Computed values

[DFT (r2SCAN)] cubic ZrRuZnIn (F-43m, #216): theoretical electronic band gap = 0.00 eV